Calculated properties

Q: What does DFT (r2SCAN) give for Bi2Sn2O7 [P41212]?
A: The formation energy is -1.6 eV/atom.

Q: What does DFT (r2SCAN) give for Li2YAu4 [I4/mmm]?
A: The formation energy is -0.7 eV/atom.

Task: estimate the r2SCAN+rVV10 result for MgAl2SiN4 [P21].
Answer: formation energy -1.5 eV/atom

Task: estimate the DFT (r2SCAN) result for Ca3MgGa8O16 [Pm].
Answer: formation energy -2.4 eV/atom

Q: What does DFT (r2SCAN) give for Co4Ga3Ge [R-3m]?
A: The formation energy is -0.1 eV/atom.

Task: estimate the DFT (LDA) result for Y2Mg2Ni [I4/mmm].
Answer: formation energy -0.2 eV/atom

Task: estimate the DFT (r2SCAN) result for GeAs [C2/m].
Answer: formation energy -0.1 eV/atom

Q: What does DFT (r2SCAN) give for Cd4ZnS5 [R3m]?
A: The formation energy is -0.8 eV/atom.

Task: estimate the DFT (r2SCAN) result for Hf8Ti16O47Te [Cm].
Answer: formation energy -3.4 eV/atom

Task: estimate the DFT (r2SCAN) result for CoNi5 [P-6m2].
Answer: formation energy 0.0 eV/atom

Q: What does DFT (r2SCAN) give for Pd2CuAl [I4/mmm]?
A: The formation energy is -0.6 eV/atom.

Q: What does DFT (r2SCAN) give for Ni3SnSb [P-6m2]?
A: The formation energy is -0.1 eV/atom.